First-principles data

At the r2SCAN ΔSCF level, the O atom (of those within 4 Å) whose 1s level changes most at interstitial H (charge -1) in amorphous InGaZnO4 (cooled at 270 K/ps) (remark: not checked against measurements; a learned potential made the glass; without the cell's charged background, about 0.2 eV higher per unit of positive charge; some sites aren't minima in HSE06; some sites include a lasting rearrangement of the glass; most sites probably have a lower form) shows an O 1s core-level shift (CLS) averaged over the 4 sites with 1 In, 1 Ga and 1 Zn as bonded neighbours, referenced to the mean O binding energy in the defect-free film of -0.17 eV and an O 1s core-level shift (CLS) averaged over the 4 sites with 1 In, 1 Ga and 2 Zn as bonded neighbours, referenced to the mean O binding energy in the defect-free film of -0.32 eV.